DFT results

strontium orthosilicate (Sr2SiO4) (space group No. 139) was studied in BEEF-vdW, where its volume per atom equals 12.5 Å³ per atom. Within DFT-HSE06, Fe5Al3 (space group No. 65) (+0.75% strain applied along the [001] axis) is found to have a calculated Eg of 0.00 eV. Within MACE-MPA-0 (machine-learned potential), WPt6Sn (space group No. 123) is found to have a volume per atom of 16.3 Å³ per atom. TiTaFeCo (space group No. 216) (-1% biaxial strain parallel to (001)) was studied in mBEEF, where its magnetization M equals 0.47 μB/atom. CS2 (space group Cmce) (at 1.5 GPa) was studied in HSE06+D3, where its calculated minimum direct band gap equals 3.725 eV and its hole eff. mass (directional harmonic avg.) equals 1.045 m₀. Within DFT-PBEsol, Ba2NbIrO6 (space group No. 225) is found to have a volume per atom of 13.1 Å³ per atom. Within MACE-MPA-0 (machine-learned potential), CsHg (space group No. 2) is found to have a formation energy per atom of -0.24 eV per atom. Within rVV10, TcOF4 (space group No. 15) is found to have an incompressibility of 18 GPa. Ti2Pt3S3Se7 (space group No. 156) was studied in r²SCAN+D3(BJ), where its formation energy per atom equals -0.81 eV per atom. Zr2TiMoN4 (space group No. 10) (+3% biaxial strain parallel to (100)) was studied in PET-MAD-S 1.6 (machine-learned potential), where its volume per atom equals 11.3 Å³ per atom. Within rVV10, Ru2Co2Ag (space group No. 107) (fixed Ru2Co2Cu cell) is found to have a magnetization M of 0.15 μB/atom. Within DFT-PBEsol, Sc3CoCu2 (space group No. 123) is found to have a volume per atom of 15.9 Å³ per atom.